First-principles data

[r²SCAN+rVV10] LiI (110) (Fm-3m)/CuInTe2 (110) (I-42d), coincidence cell 2: W_sep = 0.517 J/m^2, minimum interfacial distance = 2.78 angstrom, interface dipole = -0.170 eV
[r²SCAN+rVV10] YCuO2 (10-10) (P63/mmc)/SrSiO3 (11-1) (C2/c): W_sep = 1.04 J/m^2, minimum interfacial distance = 2.26 angstrom, interface dipole = 0.767 eV
[r²SCAN+rVV10] Fm-3m Li2S(111) on I-42d CaGeN2(110): W_sep = 0.804 J/m^2, minimum interfacial distance = 1.95 angstrom, interface dipole = -0.222 eV
[r²SCAN+rVV10] BeO (10-10) (P63mc)/LaOS (110) (Cmce): W_sep = 0.545 J/m^2, minimum interfacial distance = 2.20 angstrom, interface dipole = 0.547 eV
[r²SCAN+rVV10] BaF2 (111) (Fm-3m)/AgScO2 (01-12) (R-3m), coincidence cell 2: W_sep = 0.721 J/m^2, minimum interfacial distance = 2.08 angstrom, interface dipole = -0.909 eV
[r²SCAN+rVV10] Fm-3m TaC(100) on Pnma NiSi(001), fit 2: W_sep = 2.23 J/m^2, minimum interfacial distance = 1.89 angstrom, Φ(film) − Φ(substrate) = -0.880 eV
[r²SCAN+rVV10] ScS (100) (Fm-3m)/Cu (100) (Fm-3m), coincidence cell 3: W_sep = 1.65 J/m^2, minimum interfacial distance = 2.44 angstrom, Φ(film) − Φ(substrate) = -1.83 eV
[r²SCAN+rVV10] GaP (110) (F-43m)/CdP2 (100) (Pna21): W_sep = 1.04 J/m^2, minimum interfacial distance = 2.43 angstrom, interface dipole = 0.821 eV
[r²SCAN+rVV10] La2O2Te (101) (I4/mmm)/ZnF2 (110) (P42/mnm): W_sep = 0.571 J/m^2, minimum interfacial distance = 2.53 angstrom, interface dipole = -1.25 eV
[r²SCAN+rVV10] InTaO4 (110) (P2/c)/InP (110) (F-43m): W_sep = 0.668 J/m^2, minimum interfacial distance = 2.16 angstrom, interface dipole = 0.199 eV
[r²SCAN+rVV10] NiF2 (100) (P42/mnm)/TiO2 (101) (I41/amd): W_sep = 0.846 J/m^2, minimum interfacial distance = 1.91 angstrom, interface dipole = 0.439 eV
[r²SCAN+rVV10] Cr2O3 (01-12) (R-3c)/BiGaO3 (001) (Pcca): W_sep = 1.55 J/m^2, minimum interfacial distance = 1.88 angstrom, interface dipole = -1.48 eV